At the PBEsol on rescaled r2SCAN geometries (VASP) level, S on Si's site at the stacking fault (4,1) on (0001) in SiC (P63mc) (4H polytype, Zhdanov numbers counted towards the Si face, charge 0) (remark: not checked against measurements; a lower structure may be missing) shows a segregation energy (on the site nearest the fault plane, negative if bound, from the bulk's cubic site) of -0.126 eV. At the r²SCAN level, Ga on Ta's site at the coherent twin boundary on (112) in Ta (Im-3m) (after sliding sideways from the ideal structure) (remark: not checked against measurements; the reference site may not be converged) shows a segregation energy (on the site nearest the fault plane, negative if bound) of -0.086 eV. At the r2SCAN+rVV10 on rescaled rev-vdW-DF2 geometries level, substitutional Mo at a top-layer Ni site of the Ni-terminated δ-Ni$_{2}$Si(100) surface (indices refer to a cell with b < a < c) (remark: the same calculation in rev-vdW-DF2 missed its lab check on pure metals) shows a segregation energy (from the like site 4.4 Å deep, negative if this site is favored) of 0.53 eV. According to r²SCAN, substitutional Zn on the Cu site at the (111) intrinsic stacking fault in copper (Fm$\bar{3}$m) (remark: not checked against measurements) has a segregation energy (on the site nearest the fault plane, negative if bound) of -0.031 eV. At the rev-vdW-DF2 level, Zn substituting for one Si atom at a depth of 0.4 Å in Sc-terminated ScSi(010) (axes c < a < b) (remark: this method missed its lab check on pure metals; reference state: run without spin, though it may be magnetic) shows a segregation energy (from the like site 5.4 Å deep, negative if this site is favored) of -0.30 eV. At the PBEsol on rescaled r2SCAN geometries (VASP) level, Ga on Ge's site at the extrinsic stacking fault on (111) in Ge (Fd-3m) (charge -1) (remark: not checked against measurements) shows a segregation energy (on the site nearest the fault plane, negative if bound) of 0.019 eV and a segregation energy (on the lowest site near the fault, negative if bound) of 0.015 eV. At the HSE06 on r2SCAN geometries level, P replacing O at the I$_{2}$ fault, (0001) plane, in zinc(II) oxide (P6$_{3}$mc) (in the q = -1 charge state) (remark: not checked against measurements) shows a segregation energy (on the site nearest the fault plane, negative if bound, from the side of the polar fault on which the guest's energy is lower) of -0.060 eV. According to r2SCAN (VASP), Mo on Al's site at the intrinsic stacking fault on (111) in Al (Fm-3m) (remark: not checked against measurements; the reference site may not be converged) has a segregation energy (on the site nearest the fault plane, negative if bound) of -0.033 eV and a segregation energy (on the lowest site near the fault, negative if bound) of -0.064 eV. At the HSE06 on r2SCAN geometries level, Zr_Ga at the (0001) extrinsic stacking fault in gallium(III) nitride (P6$_{3}$mc) (in the q = +1 charge state) (remark: not checked against measurements) shows a segregation energy (on the site nearest the fault plane, negative if bound, from the side of the polar fault on which the guest's energy is lower) of 0.232 eV and a segregation energy (on the lowest site near the fault, negative if bound, from the side of the polar fault on which the guest's energy is lower) of 0.035 eV. At the PBEsol on r2SCAN geometries level, Ga substituting for C at the (111) coherent twin boundary in carbon (Fd$\bar{3}$m) (q = 0, including its carrier, as in heavily doped material) (remark: not checked against measurements) shows a segregation energy (on the site nearest the fault plane, negative if bound) of -0.360 eV. At the r²SCAN level, Rh on Mo's site at the coherent twin boundary on (112) in Mo (Im-3m) (remark: not checked against measurements) shows a segregation energy (on the site nearest the fault plane, negative if bound) of -0.523 eV and a segregation energy (on the lowest site near the fault, negative if bound) of -0.572 eV. According to r²SCAN, Co replacing Ru at the I$_{2}$ fault, (0001) plane, in ruthenium metal (P6$_{3}$/mmc) (remark: not checked against measurements) has a segregation energy (on the site nearest the fault plane, negative if bound) of -0.120 eV. According to rev-vdW-DF2, N in place of one Co atom 0.9 Å below the Co/Si-terminated CoSi(100) surface (N relaxes off the site) (remark: this method missed its lab check on pure metals; metastable, as the impurity lies over 1 eV lower away from the site) has a segregation energy (from the like site 4.3 Å deep, negative if this site is favored) of -1.02 eV. At the PBEsol on r2SCAN geometries level, Hf substituting for Sc at the (111) coherent twin boundary in scandium trialuminide (Pm$\bar{3}$m) (remark: not checked against measurements; the reference site may not be converged) shows a segregation energy (on the site nearest the fault plane, negative if bound) of 0.059 eV and a segregation energy (on the lowest site near the fault, negative if bound) of 0.041 eV. According to r²SCAN, Cr occupying an interstitial site at a (111) extrinsic fault in silicon (Fd$\bar{3}$m) (in the q = +1 charge state) (remark: not checked against measurements) has a segregation energy (on the lowest site in or beside the fault, negative if bound) of -0.011 eV. According to r2SCAN (VASP), substitutional Ge on the In site at the (111) intrinsic stacking fault in indium(III) arsenide (F$\bar{4}$3m) (in the q = +1 charge state) (remark: not checked against measurements; uncertain by about 0.005 eV from the potential step across the fault) has a segregation energy (on the site nearest the fault plane, negative if bound, from the side of the polar fault on which the guest's energy is lower) of 0.030 eV and a segregation energy (on the lowest site near the fault, negative if bound, from the side of the polar fault on which the guest's energy is lower) of 0.001 eV. At the BEEF-vdW on rescaled rev-vdW-DF2 geometries level, B substituting for one Zr atom at a depth of 4.3 Å in Si-terminated ZrSi$_{2}$(021) (axes c < a < b, B relaxes off the site) (remark: the same calculation in rev-vdW-DF2 missed its lab check on pure metals; metastable, as a structure with a displaced host atom lies lower; reference state: a host atom moved far off its site; reference state: metastable, as the impurity lies lower away from the site) shows a segregation energy (from the like site 4.6 Å deep, negative if this site is favored) of -0.39 eV. At the r²SCAN level, P on Te's site at the intrinsic stacking fault on (111) in ZnTe (F-43m) (charge -1) (remark: not checked against measurements) shows a segregation energy (on the site nearest the fault plane, negative if bound, from the side of the polar fault on which the guest's energy is lower) of 0.049 eV and a segregation energy (on the lowest site near the fault, negative if bound, from the side of the polar fault on which the guest's energy is lower) of 0.027 eV. According to RPBE on r2SCAN geometries, lanthanum on the niobium sublattice at the γ$_{us}$ configuration for (110) slip by 1/2[1$\bar{1}$1] in niobium metal (Im$\bar{3}$m) (remark: not checked against measurements) has a segregation energy (on the site nearest the fault plane, negative if bound) of -0.474 eV. According to r²SCAN, N-site O at the (11$\bar{2}$0) prism-plane stacking fault in aluminum nitride (P6$_{3}$mc) (displacement vector 1/2[1$\bar{1}$01], charge state +1) (remark: not checked against measurements) has a segregation energy (on the site nearest the fault plane, negative if bound) of -0.267 eV. According to HSE06 on r2SCAN geometries, Na interstitial at the (111) ISF in cadmium telluride (F$\bar{4}$3m) (in the q = +1 charge state) (remark: not checked against measurements) has a segregation energy (on the lowest site in the fault, negative if bound, from the side of the polar fault on which the guest's energy is lower) of -0.163 eV. At the RPBE on r2SCAN geometries level, Li replacing Os at the I$_{2}$ fault, (0001) plane, in osmium (P6$_{3}$/mmc) (remark: not checked against measurements; the reference site may not be converged) shows a segregation energy (on the site nearest the fault plane, negative if bound) of -0.397 eV. According to rev-vdW-DF2, C in place of one Ti atom 1.8 Å below the Si-terminated C54-TiSi2(111) surface (axes a < b < c, C relaxes off the site) (remark: this method missed its lab check on pure metals; the clean surface is partly reconstructed; reference state: metastable, as a structure with a displaced host atom lies lower) has a segregation energy (from the like site 4.7 Å deep, negative if this site is favored) of -1.14 eV. According to RPBE on r2SCAN geometries, substitutional Nb on the Pt site at the (111) intrinsic stacking fault in platinum (Fm$\bar{3}$m) (remark: not checked against measurements) has a segregation energy (on the site nearest the fault plane, negative if bound) of -0.081 eV. According to RPBE on r2SCAN geometries, molybdenum on the silver sublattice at the γ$_{us}$ configuration for (111) slip by 1/6[11$\bar{2}$] in elemental silver (Fm$\bar{3}$m) (remark: not checked against measurements) has a segregation energy (on the site nearest the fault plane, negative if bound) of 0.034 eV and a segregation energy (on the lowest site near the fault, negative if bound) of 0.000 eV. At the BEEF-vdW on rescaled rev-vdW-DF2 geometries level, Cl in place of one Al atom 2.9 Å below the Al-terminated NiAl(100) surface (remark: the same calculation in rev-vdW-DF2 missed its lab check on pure metals; run without spin, though it may be magnetic) shows a segregation energy (from the like site 5.7 Å deep, negative if this site is favored) of -0.44 eV. At the r2SCAN+rVV10 on rescaled rev-vdW-DF2 geometries level, one S atom replacing one Si atom 2.7 Å under the Si-terminated (011) face of IrSi (indices refer to a cell with b < a < c) (remark: the same calculation in rev-vdW-DF2 missed its lab check on pure metals; reference state: a whole plane shifted sideways, so it may depend on the slab's size) shows a segregation energy (from the like site 4.5 Å deep, negative if this site is favored) of 0.47 eV. At the PBEsol on rescaled r2SCAN geometries (VASP) level, Cu occupying an interstitial site at a (111) extrinsic fault in gallium(III) arsenide (F$\bar{4}$3m) (in the q = +1 charge state) (remark: not checked against measurements; uncertain by about 0.005 eV from the potential step across the fault) shows a segregation energy (on the lowest site in or beside the fault, negative if bound, from the side of the polar fault on which the guest's energy is lower) of 0.000 eV. According to RPBE on r2SCAN geometries, substitutional Ir on the Rh site at the (111) intrinsic stacking fault in rhodium metal (Fm$\bar{3}$m) (remark: not checked against measurements) has a segregation energy (on the site nearest the fault plane, negative if bound) of 0.016 eV and a segregation energy (on the lowest site near the fault, negative if bound) of -0.001 eV. According to HSE06 on r2SCAN geometries (VASP), S substituting for P at the (111) coherent twin boundary in indium(III) phosphide (F$\bar{4}$3m) (rotational twin, charge state +1) (remark: not checked against measurements; uncertain by about 0.005 eV from the potential step across the fault) has a segregation energy (on the site nearest the fault plane, negative if bound, from the side of the polar fault on which the guest's energy is lower) of -0.009 eV. At the RPBE on r2SCAN geometries level, titanium replacing aluminum at the fault corresponding to the peak of the [001](110) GSFE curve of ruthenium aluminide (Pm$\bar{3}$m) (remark: not checked against measurements; the reference site may not be converged; the straight path's top, though a path that relaxes sideways is lower) shows a segregation energy (on the site nearest the fault plane, negative if bound) of 0.479 eV and a segregation energy (on the lowest site near the fault, negative if bound) of -0.012 eV. At the HSE06 on r2SCAN geometries level, Be on Al's site at the intrinsic stacking fault on (111) in AlAs (F-43m) (charge -1) (remark: not checked against measurements) shows a segregation energy (on the site nearest the fault plane, negative if bound, from the side of the polar fault on which the guest's energy is lower) of 0.049 eV and a segregation energy (on the lowest site near the fault, negative if bound, from the side of the polar fault on which the guest's energy is lower) of 0.022 eV.